Computed values

* lanthanum palladium oxide (La2Pd2O5) in P4_2/m, tetragonal: r2SCAN αa (300 K) 9.4 ppm/K, axial thermal expansivity (1/b)(db/dT) at room temperature 9.4 ppm/K, c-axis CTE at room temperature 7.2 ppm/K
* WNiP2 in P63/mmc: r2SCAN a-axis resistivity at room temperature 24 μΩ cm, resistivity ρc at room temperature 21 μΩ cm
* Sr2CoO2Cl2 in I4/mmm, tetragonal: r2SCAN+U average on-site force constant of Sr 101 N/m, average on-site force constant of Co 171 N/m, average on-site force constant of O 141 N/m, average on-site force constant of Cl 54 N/m
* wurtzite BAs in P6_3mc, hexagonal: r2SCAN strongest IR peak position 696 cm-1, infrared intensity IIR of the strongest IR-active phonon 32.2 km/mol, total infrared intensity 47.8 km/mol, highest longitudinal-optic (LO) polar mode frequency 699 cm-1; vs experiment: BAs (zinc blende, F-43m): zone-centre LO phonon = 714 cm⁻¹ (Raman scattering)